First-principles data

LuSi (lutetium silicide) [Cmcm, #63] (0.2 atomic percent excess silicon) was studied in RPBE + transition-state theory with r2SCAN vibrations (remark: the same calculation in r2SCAN missed its lab check on diffusion in compounds; a lower path may exist), where its -d ln D/d(1/k_BT) at 300 °C, D being the net-transport (not tracer) diffusivity of Lu along a equals 1.97 eV, its log₁₀(D_a / cm² s⁻¹) for net Lu transport at 100 °C (non-tracer) equals -32.3, its log₁₀(D_a / cm² s⁻¹) for net Lu transport at 300 °C (non-tracer) equals -23.0 and its log₁₀(D_a / cm² s⁻¹) for net Lu transport at 400 °C (non-tracer) equals -20.4.

Within r2SCAN + transition-state theory with r2SCAN vibrations, Al2Lu intermetallic [Fd-3m, #227] (0.2 atomic percent excess lutetium) (remark: this method missed its lab check on diffusion in compounds; a lower path may exist) is found to have an activation energy for net-transport (not tracer) diffusion of Lu at 300 °C of 2.03 eV, a lg D of Lu at 100 °C, mass-transport diffusivity rather than tracer diffusivity, D in cm² s⁻¹ of -31.8, a lg D of Lu at 300 °C, mass-transport diffusivity rather than tracer diffusivity, D in cm² s⁻¹ of -22.2, a lg D of Lu at 400 °C, mass-transport diffusivity rather than tracer diffusivity, D in cm² s⁻¹ of -19.6, an Arrhenius prefactor of the net-transport (non-tracer) diffusivity of Lu of 4e-05 cm²/s and a diffusion activation volume of Lu, net mass transport rather than tracer of 0.67 atomic volumes.